Computed values

Calculations on Pb4Sn4SeSTe6 (P-1) with WC yield a computed minimum direct band gap of 0.249 eV.